Computed values

Q: What does PBE give for Ti2ZrN3 (space group Immm) (+0.5% biaxial strain in the (010) plane)?
A: The V/N is 10.6 Å³/atom.